[LAK] HfWCN (space group P3m1): DOS within ~0.4 eV of EF = 0.375 states/eV per atom
[DFT-r2SCAN] IrRh4Al5 (space group P4/m) (remark: doubtful): DOS within ~0.4 eV of EF = 0.258 states/eV per atom
[DFT-r2SCAN] AgCuAu3Sn3 (space group Pm), Cd substituting for Au (site 3 of 3), 8.33% Cd: DOS within ~0.4 eV of EF = 0.371 states/eV per atom
[SCAN] ordered Si1.5Ge0.5C (space group Imm2), B substituting for C, B doping level: 25%: DOS within ~0.4 eV of EF = 0.061 states/eV per atom
[DFT-PBEsol] LaYScTl9 (space group P3m1): DOS within ~0.4 eV of EF = 0.537 states/eV per atom, La2ScTl9–Y2ScTl9 mixing energy (P-3m1 endmembers as reference) = 0.031 meV per atom
[DFT (LDA)] pyrite-type platinum dibismuthide, Zn substituting for Pt, Zn doping level: 25%: DOS within ~0.4 eV of EF = 0.515 states/eV per atom
[DFT-PBE] TaWMo2P4 (space group Amm2), S substituting for P (next to 3 Mo, 1 Ta and 2 W), S doping level: 12.5%: DOS within ~0.4 eV of EF = 0.471 states/eV per atom
[DFT-r2SCAN] IrNiSi (space group P-62m): DOS within ~0.4 eV of EF = 0.507 states/eV per atom
[GFN1-xTB (tight binding)] TiMoS2Se2 (space group P3m1) (remark: doubtful: it relaxed to a cell whose proportions differ from the given one's by over 8%): DOS within ~0.4 eV of EF = 0.516 states/eV per atom
[DFT-PBE] Si2CGe (space group Pmn21), neutral antisite Ge on the C sublattice, simulation box of 32 atoms: DOS within ~0.4 eV of EF = 0.167 states/eV per atom
[DFT-PBE] beta-manganese(IV) oxide, Sn substituting for Mn, 1-in-8 replacement: DOS within ~0.4 eV of EF = 0.180 states/eV per atom, electron spin polarization in an energy window around EF = 7.78 %, total magnetic moment per cell = 2.91 Bohr magnetons, maximum spin magnetic moment on a single atom = 2.563 Bohr magnetons
[DFT-PBE] BeCu3O4 (space group P3m1): DOS within ~0.4 eV of EF = 0.783 states/eV per atom, maximum spin magnetic moment on a single atom = 0.025 Bohr magnetons
[SCAN] Ag2Al5 (space group R-3m), neutral Ag interstitial, simulation box of 28 atoms: DOS within ~0.4 eV of EF = 0.320 states/eV per atom
[DFT-r2SCAN] TaWMoP3 (space group Amm2), C substituting for P (next to 4 Mo and 2 W), C doping level: 6.67%: DOS within ~0.4 eV of EF = 0.390 states/eV per atom
[DFT-PBEsol] ZnIn3Se3S (space group Pm-3m): DOS within ~0.4 eV of EF = 0.328 states/eV per atom, maximum zone-centre vibrational frequency of the computational cell = 184.2 1/cm
[DFT-PBEsol] ordered W0.5Mo0.5 (space group C2/m), Ta substituting for W (next to 4 Mo and 4 W), 1-in-12 replacement: DOS within ~0.4 eV of EF = 0.542 states/eV per atom
[LAK] MoSTe (space group Pm), Bi substituting for Te (site 2 of 4), 25% Bi: DOS within ~0.4 eV of EF = 0.409 states/eV per atom
[WC] CoNiSi4 (space group R-3m), neutral antisite Si on the Ni sublattice, simulation box of 24 atoms: DOS within ~0.4 eV of EF = 0.259 states/eV per atom
[DFT-PBE] In2Ga4P3Sb3 (space group Pmm2), Cd substituting for In, 1-in-4 replacement: DOS within ~0.4 eV of EF = 0.104 states/eV per atom
[DFT-PBEsol] TaW2Mo2C5 (space group P3m1), Mn substituting for W (site 1 of 2), 16.7% Mn: DOS within ~0.4 eV of EF = 0.278 states/eV per atom
[LAK] ZrReSi (space group P31m), Ti substituting for Zr, 1 in 9: DOS within ~0.4 eV of EF = 0.237 states/eV per atom
[DFT-PBE] hcp indium metal, Nb substitutional, 1-in-36 replacement: DOS within ~0.4 eV of EF = 0.565 states/eV per atom
[DFT-r2SCAN] Ti5NbN6 (space group P-3m1), Zr substituting for Nb, 1-in-4 replacement: DOS within ~0.4 eV of EF = 0.412 states/eV per atom
[DFT-PBEsol] TiTaC2 (space group R-3m): DOS within ~0.4 eV of EF = 0.285 states/eV per atom
[DFT-PBEsol] VWCo2Si2 (space group Pmc21): DOS within ~0.4 eV of EF = 0.682 states/eV per atom, Hill shear modulus = 131.2 GPa, Young's modulus (Voigt–Reuss–Hill average) = 336.4 GPa, Voigt-Reuss-Hill Poisson ratio ν_VRH = 0.282, vL (polycrystal) = 6.760 km s⁻¹, shear sound speed (polycrystalline) = 3.726 km s⁻¹
[RPBE] Hf2TiNbN4 (space group Pmn21), Na substituting for Hf (site 2 of 2), Na doping level: 12.5%: DOS within ~0.4 eV of EF = 0.284 states/eV per atom
[DFT-PBE] TaSiC2 (space group P63mc), neutral antisite Si on the C sublattice (3-fold site), simulation box of 32 atoms: DOS within ~0.4 eV of EF = 0.355 states/eV per atom
[DFT (LDA)] NbMoSe4 (space group P-3m1), Ta substituting for Nb, Ta doping level: 16.7% (remark: doubtful): DOS within ~0.4 eV of EF = 0.384 states/eV per atom
[PBE+D3] Li2Si (space group R-3m), Cd substituting for Li (11-fold site), 1-in-16 replacement: DOS within ~0.4 eV of EF = 0.186 states/eV per atom
[DFT (LDA)] WC-type zirconium monotelluride: DOS within ~0.4 eV of EF = 0.298 states/eV per atom, Hill shear modulus = 64.62 GPa, Young's modulus (Voigt–Reuss–Hill average) = 162.2 GPa, C11 = 150.3 GPa, C12 = 68.21 GPa, C13 = 92.24 GPa
[DFT-r2SCAN] ordered Zr0.5Ti0.5N (space group P-6m2), Ta substituting for Zr, Ta doping level: 25%: DOS within ~0.4 eV of EF = 0.354 states/eV per atom
[DFT (LDA)] PtPdSi2 (space group Pmn21): DOS within ~0.4 eV of EF = 0.266 states/eV per atom